At the LC-ωPBE-D3(BJ)/SMD//B3LYP-D4 level, the Si-O bond-breaking step in wet etching of SiGe (modeled by the SiH(GeH3)2-OH cluster) by liquid water (3 further explicit waters, in pure water, associative path) (remark: this method missed its lab check; in ωB97M-V/SMD it lies below a neighboring minimum, so is no barrier from that side) shows a free energy of TS1 with respect to the isolated reactants at 25 °C (Si–O formation with 2 H transfers) of 89.4 kJ/mol and a Gibbs free energy of TS2 (Si–O bond cleavage with 2 H transfers) relative to the separated reactants at 25 °C of 88.8 kJ/mol.
According to ωB97M-V//ωB97X-D3(BJ), the gas-phase dissociation Mn(OH)(Me-amd)⁺ → Mn(OH) + Me-amd⁺ (rearranged) (Me-amd: N,N'-dimethylacetamidinato) (remark: not checked against measurements) has an energy of dissociation at 0 K of 4.81 eV.
At the r2SCAN level, a free-standing 1.25 nm thick (110) film of platinum dialuminide (No. 225) (6 atomic layers, 300 K, current along [1-10]) (remark: not checked against measurements) shows a ballistic conductance normalised to width of 10.5 G₀/nm, a Sharvin conductance per unit cross section GSh/A of 0.649 ×10¹⁵ S/m², a ballistic conductance per unit area relative to bulk of 0.729 and a CRTA conductivity divided by the bulk value at identical τ of 0.523.
According to harmonic transition-state theory on RPBE//rev-vdW-DF2, the dissociation CH3* → CH2* + H* on the mixed Al/Sc-terminated Al3Sc(111) surface precovered with 8.6 CH3 per nm² (1.16 nm² cell) has a 200 °C forward rate constant, log10(k/s⁻¹) of 2.4, a 300 °C forward rate constant, log10(k/s⁻¹) of 4.3, a 400 °C forward rate constant, log10(k/s⁻¹) of 5.6 and a 300 °C reverse rate constant per site at unit coverages, log10(k/s⁻¹) of 1.2.
According to PBEsol on r2SCAN geometries, V on Nb's site in amorphous Ni60Nb40 (mean over sites) (remark: the same calculation in r2SCAN missed its lab check; a learned potential made the glass; only 2 sites gave a value; sites were chosen for an easy hop of the host's atom) has a vacancy-hop activation energy relative to Nb self-diffusion (migration barrier difference minus binding energy) of 0.10 eV.
At the optB86b-vdW on r2SCAN geometries level, Mn on N's site in TaN (P-62m) (rich limits set by the pure elements or spontaneous vacancies, ignoring other compounds) (remark: not checked against measurements; may not be converged with the cell's size) shows a solution energy of Mn under Ta-rich conditions, relative to bulk Mn of 4.10 eV and a solution energy of Mn under N-rich conditions, relative to bulk Mn of 6.78 eV.
At the r2SCAN level, a C atom occupying an Al lattice site paired with a Cl atom occupying an O lattice site in alpha-aluminum oxide (charge +1, C1 symmetry, local vibrational mode: the 2nd highest of 3) (remark: its lab check passed, but had no case like this) shows a mode frequency (harmonic) of 1014 cm-1 and a harmonic vibrational wavenumber after ¹²C → ¹³C isotopic substitution of the defect's C of 990 cm-1.
At the HSE06 on r2SCAN geometries level, an O atom (bonded to 3 Ga; 3.21 Å from the defect) at interstitial H (charge +1; as a hydroxyl; nearest metals Ga at 2.4 Å, Ga at 2.7 Å, Ga at 3.1 Å, Ga at 3.3 Å and Ga at 3.3 Å) in am-Ga2O3 (remark: such values missed their lab check; a learned potential made the glass) shows a nuclear quadrupole coupling constant C_Q of ¹⁷O of 6.98 MHz.
At the HSE06 on r2SCAN geometries level, an O atom (bonded to 1 In and 2 Ga; 3.07 Å from the defect) at interstitial H (charge +1; as a hydroxyl; nearest metals Ga at 2.5 Å, In at 2.7 Å, In at 2.9 Å, Zn at 3.1 Å and Ga at 3.1 Å) in amorphous In-Ga-Zn-O (In:Ga:Zn = 2:3:1) (remark: such values missed their lab check; a learned potential made the glass) shows a nuclear quadrupole coupling constant C_Q of ¹⁷O of 6.41 MHz.
At the r2SCAN molecular dynamics level, the recoil ejection of Mo from the surface of initially bare Mo(110), then modified (added F: 1.2 per nm²) (kick along the outward normal to the Mo atom, which has 10 Mo-Mo and 1 Mo-F bonds to the surface and lies 1.48 Å below the highest atom, 0.84 nm² cell at 0 K, one trajectory after a recoil of 8.21 eV) shows a maximum force opposing ejection of the Mo atom of 3.90 eV/Å, a vertical distance risen by Mo at the point of strongest force of 0.75 Å, a zenith angle of the direction of travel as the ejected Mo clears the surface of 36 deg, a parallel kinetic energy E∥ of Mo on clearing the surface of 0.19 eV, an E_kin of the slab at the instant the ejected Mo clears the surface of 0.48 eV and a largest slab-atom displacement at the moment the ejected Mo comes clear of 0.22 Å.
According to HSE06 on r2SCAN geometries, an O atom (of a hydroxyl; neighbours Zn at 2.12 Å (which has 4 O), In at 2.21 Å (6 O), In at 2.27 Å (4 O); H at 0.969 Å; 0.97 Å from the defect) at an O vacancy holding two H (charge +2; as one H on metal and a hydroxyl; the missing O was bonded to 1 In and 3 Zn; nearest metals In at 1.9 Å, Zn at 2.2 Å, Zn at 2.2 Å, Zn at 2.3 Å and In at 3.3 Å) in a-In-Zn-O (cation ratio In:Zn = 1:3) (remark: such values missed their lab check; a learned potential made the glass) has a nuclear quadrupole coupling constant C_Q of ¹⁷O of -6.29 MHz and a quadrupolar asymmetry parameter ηQ of 0.11.
According to RPBE on rescaled PBEsol geometries, a free-standing 1.19 nm thick (0001) film of Co (P63/mmc) (6 atomic layers, with 9.6 H atoms/nm² adsorbed in an ordered layer on the top face, 300 K, current along [11-20]) (remark: not checked against measurements; for the clean film: a lower magnetic state may have been missed) has a ballistic conductance relative to the clean film along the same crystal direction of 0.811.
According to HSE06, Ta at an interstitial site in rhombohedral bismuth(III) telluride (No. 166) (remark: a lower state may be missing; a charge may not be stable; this method missed its lab check on levels) has a zero-phonon line for electron capture in charge state +4 of 0.56 eV, a Franck–Condon shift for electron capture at charge +4 of 0.08 eV, an Eem (radiative e⁻ capture, initial charge +4) of 0.49 eV and a 300 K emission peak width (FWHM) for capture of a CBM electron by the +4 charge state of 0.15 eV.
According to ωB97M-V/SMD//B3LYP-D4, SiF3–CH2OH in an aqueous environment (before any attack on the bond shown by the dash) has a Wiberg bond index (WBI) for the Si-C bond to the departing group of 0.80, an IAO partial charge of the central Si of 2.05 e, an IAO partial charge of the leaving carbon atom of -0.49 e, a highest occupied MO energy of -10.919 eV and an E_LUMO (possibly a diffuse state) of 0.806 eV.
According to PBEsol, the band of the antisymmetric N-H stretch of NH2 bonded to two Rh (2 modes per cell) at the reacting site after the step N2H4 → NH2* + NH2* (N2H4 dissociates at its N-N bond) on bare Rh(111) (1.0 nm² cell) (remark: not checked against measurements; the product may have lower forms) has an out-of-plane IR intensity per cell of 0.0 km/mol.
According to TASK on r2SCAN geometries, crystalline InGaZnO4 (R3m) containing 7.7×10²⁰ cm⁻³ of substitutional W on 6.25% of the Ga positions (crystal with Ga and Zn in separate layers, periodic array of neutral dopants, at the undoped r2SCAN lattice, site symmetry 3m, no spin-orbit coupling) (remark: not checked against measurements; another form is close in energy, and other methods may prefer it) has a calculated center of gravity of the majority-spin in-gap impurity band relative to the valence-band maximum of 2.37 eV, a calculated in-gap impurity band minimum above the VBM (majority spin) of 2.36 eV, a calculated top of the majority-spin in-gap impurity band relative to the VBM of 2.37 eV, an electron filling of the in-gap majority-spin dopant band of 100 %, a proportion of the impurity-induced majority-spin gap states residing on tungsten of 71 % and an in-gap IB weight on the NN atoms of W (majority spin, ↑) of 20 %.
According to rev-vdW-DF2, the band of the antisymmetric Mo-Cl stretch of Cl bonded to Al and Mo (mixed with the antisymmetric Al-Mo stretch of Mo bonded to four Al and four Cl; Al-Cl stretch of Cl bonded to Al and Mo; one mode per cell) at the reacting site after the step MoCl5 → MoCl4* + Cl* on clean Al(111) (1.1 nm² cell) (remark: not checked against measurements; the product may have lower forms) has an out-of-plane IR intensity per cell of 5.9 km/mol.
At the LAK on r2SCAN geometries level, an H atom (neighbours Ga at 1.52 Å (which has 3 O); nearest O at 2.60 and 2.65 Å) at an O vacancy holding one H (charge -1; as H on metal; the missing O was bonded to 1 In, 1 Ga and 1 Zn; nearest metals In at 1.7 Å, Ga at 1.8 Å, Ga at 2.7 Å, Ga at 3.1 Å and In at 3.7 Å) in amorphous In-Ga-Zn-O (In:Ga:Zn = 3:2:1) (remark: such values missed their lab check, which had only other elements; a learned potential made the glass; metals trap two of the electrons, and in HSE06 such forms are almost never as stable as charge +1; includes a lasting rearrangement of the glass) shows a ²H quadrupolar coupling constant (C_Q) of 0.089 MHz and a quadrupolar asymmetry parameter ηQ of 0.02.
At the r2SCAN+rVV10 on r2SCAN geometries level, an extra Sn atom in hydrogenated amorphous silicon, with 10% H (charge +2, Fermi level at mid-gap, mean over cells' lowest sites) (remark: not checked against measurements; a learned potential made the glass; the glass settled further in some cells) shows an E_sol (ref. bulk Sn) of 0.88 eV and a solution energy relative to a free Sn atom of -2.51 eV.
At the CCSD(T)//ωB97X-D3(BJ) level, the gas-phase ion-pair formation e⁻ + AsMe2(SiMe3) → AsMe2⁻ + SiMe3⁺ + e⁻ (remark: not checked against measurements) shows a thermochemical onset at 0 K of 8.40 eV.
According to binary-encounter-Bethe (BEB) theory on G0W0 levels//ωB97X-D3(BJ), gaseous BCl (name: boron monochloride) (remark: this method missed its lab check) has a peak total electron-impact ionisation cross-section of 5.22 Å².
According to r2SCAN+rVV10, initially bare Nb(110), after adsorbing 6.5 O per nm² (0.92 nm² cell) (remark: from a provisional projection) has an avg. ICOHP (Nb–Nb back bonds, intact), before modification, surface Nb binding 2 added O of -2.13 eV and an average back-bond ICOHP to Nb after surface modification (unbroken bonds, surface Nb with 2 added O) of -1.62 eV.
At the r2SCAN level, hexagonal SiC (4H, P6₃mc) containing 7.6×10²⁰ Mn atoms/cm³ in place of 1.56% of the Si atoms (periodic array of neutral dopants, site beside 4 C (quasi-cubic), at the undoped r2SCAN lattice, site symmetry 3m) (remark: not checked against measurements; another form is close in energy, and other methods may prefer it) shows a mean bond distance between the manganese atom and its first neighbours of 1.966 Å, a minimum nearest-neighbor bond length d_min of Mn of 1.962 Å, a maximum nearest-neighbor (NN) distance d_max of Mn of 1.967 Å, an off-site displacement of the manganese atom of 0.04 Å, a total magnetic moment per dopant of 3 Bohr magnetons and a mean nearest-neighbour distance at the substitution site in the pristine host of 1.885 Å.
At the HSE06 on r2SCAN+rVV10 geometries level, a vacuum-separated ZrO2 (112) slab containing 8 cation planes and constructed from the tetragonal structure (space group P42/nmc) (indexed on a 3.6 × 3.6 × 5.2 Å cell, with 3 × (O replaced by NH) on each face per 37 Å² cell) (remark: not checked against measurements; the bare film is only metastable) shows an energy per O-to-NH exchange on the clean film by reaction with NH3 and loss of H2O (products minus reactants) of 0.857 eV.
According to HSE06 on r2SCAN geometries, InGaZnO4 (R3m) with La on 11.1% of the Zn sites (1.4×10²¹ cm⁻³) (crystal with Ga and Zn in separate layers, periodic array of neutral dopants, at the undoped r2SCAN lattice, no spin-orbit coupling) (remark: this method missed its lab check) has a calculated bandgap shift of the undoped host with the same number of added electrons and a uniform compensating background of -0.130 eV, an absorption-edge blueshift for the pristine host with as many added electrons and a uniform compensating background of 1.257 eV, an optical mass of the pristine host at the same free-electron density with compensating jellium of 0.443 m₀ and an unscreened ωp of the jellium-compensated pristine host at equal electron concentration of 2.06 eV.
According to one-shot HSE06 on r2SCAN+rVV10 orbitals and geometries, an antipolar o-Hf0.5Zr0.5O2 (100) film (Pbca, freestanding, 6 cation layers thick) (indexed on a 10.0 × 5.2 × 5.1 Å cell, Hf and Zr in alternate planes, with 1 NH3 taken up on each face per 27 Å² cell) (remark: not checked against measurements; the bare film is only metastable) has an E_ads per NH3 on the clean slab (negative if exothermic) of -1.350 eV.
According to HSE06 on r2SCAN+rVV10 geometries, a vacuum-separated HfO2 (101) slab containing 3 cation planes and constructed from the tetragonal structure (space group P42/nmc) (indexed on a 3.6 × 3.6 × 5.2 Å cell, with 4 H2O taken up on each face per 45 Å² cell) (remark: not checked against measurements; the bare film is only metastable; it may have no barrier to the lower form; sensitive to the arrangement of H; only metastable) has an IE shift vs. bare film (from bulk Ev, avg. of both faces) of -1.93 eV.
At the HSE06 ΔSCF on r2SCAN+rVV10 geometries level, a C atom (in C2H6In; bonded to 3 H and In; one of 2 alike) of reacted InMe3 (split into C2H7InO (with OH from the slab, with no bond to the surface) and CH3 (on Si)) on Si(111) slab with every first-layer Si terminated by a single OH (coverage 0.87 per nm²) (remark: its lab check passed, but had no case like this; an idealized termination; other products may be lower) shows a C 1s core ionization energy (relative to the vacuum level of the surface with no adsorbate, calibrated using one experimental peak) of 289.05 eV.
According to r2SCAN+rVV10, the etch step (*Ge)GeH2(OH) + H2O(g) → *GeH + GeH2(OH)2(g) (H2O breaking the last Ge-Ge back bond) on Ge(111) with a monolayer of H (one on each outermost Ge atom) (1.25 nm² cell) (remark: not checked against measurements) has a pre-reaction adsorption energy (negative = favorable) of -0.36 eV, an E_rxn (non-interacting products minus non-interacting reactants) of 0.28 eV, a ΔE (separated reactants → adsorbed products) of 0.09 eV and an E_des of the gaseous product of 0.19 eV.
According to transition-state theory on ωB97M-V//r2SCAN+rVV10, the reaction Al(CH3)3(g) + NH2* → NH(Al(CH3)2)* + CH4(g) (exchange with a surface group; the two bonds swap partners) at a surface Al atom on otherwise clean AlN(10-10) surface (a neighbouring N bears H, 1.23 nm² cell) (remark: not checked against measurements) has a log₁₀ of the rate of crossing the barrier from the gas, per free site, in s⁻¹, at p = 1 Torr and T = 1100 °C of 0.4, a log₁₀ of the rate of crossing the barrier from the gas, per free site, in s⁻¹, at p = 1 Torr and T = 1350 °C of 0.2, a log₁₀ of the rate of crossing the barrier from the gas, per free site, in s⁻¹, at p = 1 Torr and T = 1600 °C of 0.1, a log10(k/s⁻¹) from the adsorbed state at 1100 °C of 6.8, a log10(k/s⁻¹) from the adsorbed state at 1350 °C of 7.8 and a log10(k/s⁻¹) from the adsorbed state at 1600 °C of 8.6.
According to r2SCAN+rVV10, the reaction O-Mn(EtCp)* + H2 → O-MnH* + EtCpH (co-reactant's ligand exchange; following O-H* + Mn(EtCp)2 → O-Mn(EtCp)* + EtCpH; the grafted Mn is bonded to one O and one OH of the surface) on SiO2(101) surface (α-cristobalite) bearing 4.9 OH/nm² as single silanols (1.63 nm² cell) has a zero-point correction to Ea from the adsorbed state of -0.02 eV, a zero-point energy correction to the transition-state energy relative to the separated reactants of 0.05 eV, a zero-point vibrational contribution to ΔE_ads in the pre-reaction state of 0.07 eV and a ΔE_ZPE of the overall reaction, from separated reactants to separated products of 0.15 eV.
At the HSE06 level, a regular Si-O bond near the interface of HfO2/SiO2 on Si(110) (1.0 Å into the amorphous SiO2 from interface 1, the upper (110) face of Si against SiO2, total charge 0, reaction: among the atoms of Si-O + H2, a step that breaks H-H and forms O-H and Si-H) (remark: one path at one site in one model; a more direct path may be much lower; may include a change elsewhere in the stack; not checked against measurements) shows a saddle-point energy relative to the neutral site and H2 at infinite separation of 2.24 eV.